Computed values

Calculations on Gd5Pd2Sb (space group I4/mcm) with r²SCAN yield a density of 8.78 g/cc, an energy relative to competing phases of 30 meV per atom, an E_coh of 4.63 eV/atom and a total DOS at the Fermi energy of 0.96 per eV per atom.
Calculations on Pd16B3 (space group C2/c) with DFT-LDA yield a density of 11.50 g/cc, an energy relative to competing phases of 1 meV per atom and a total DOS at the Fermi energy of 0.48 per eV per atom.
With r²SCAN, we obtain for a ScCoAl(021) slab (space group Cmcm) a work function of 3.47 eV.
With HSE, we obtain for BaMg3GeN4 (space group Cm) a minimum vertical separation between the two lowest conduction bands near the CBM (HSE06, up to 5 eV) of 0.85 eV.